{"compound": "ordered Hf₁.₅Ti₀.₅Pd", "space_group": "No. 99", "system": "(110) slab, 4.6 Å thick", "method": "DFT (r2SCAN)", "work function [eV]": 4.06}
{"compound": "Zr8Cu", "space_group": "I4/mmm", "system": "(001) surface, 4.2 Å film", "method": "r2SCAN+D3(BJ)", "work function [eV]": 3.68}
{"compound": "MgSc₂B₆", "space_group": "No. 191", "system": "(101̄0) slab, 9.3 Å thick", "method": "vdW-DF-cx", "work function [eV]": 3.90}
{"compound": "Zr₆MoAg", "space_group": "No. 12", "system": "(100) slab, 7.0 Å thick", "method": "DFT-PBEsol", "work function [eV]": 3.92}
{"compound": "AgCu₅", "space_group": "No. 65", "system": "(010) slab, 21.9 Å thick", "method": "BEEF-vdW", "work function [eV]": 4.58}
{"compound": "La₆NO₅", "space_group": "No. 12", "system": "(010) slab, 5.4 Å thick", "method": "DFT-PBEsol", "work function [eV]": 2.35}
{"compound": "Sc₂MoSi₂", "space_group": "No. 127", "system": "(100) slab, 13.3 Å thick", "method": "DFT (r2SCAN)", "work function [eV]": 3.71}
{"compound": "PtPdCu2", "space_group": "Fm-3m", "system": "(110) surface, 4.2 Å film", "method": "DFT (r2SCAN)", "work function [eV]": 5.18}
{"compound": "AuSn₄Sb₂", "space_group": "No. 12", "system": "(110) slab, 7.9 Å thick", "method": "v2-sregTM", "work function [eV]": 4.54}
{"compound": "HfRhSi", "system": "(100) film, about 13 Å thick, with Zr for the outermost Hf", "method": "HISS", "work function [eV]": 2.55}
{"compound": "MgAgSn", "space_group": "F-43m", "system": "(110) surface, 13.7 Å film", "method": "MS-B86bl", "work function [eV]": 4.13}
{"compound": "Sr₆Pt₂Pd", "system": "film, in (101̄0) orientation,, roughly 13 angstroms thick, using the ordered phase's crystallographic axes, outermost platinum atoms replaced by copper", "method": "hybrid DFT (HSE06)", "work function [eV]": 2.63}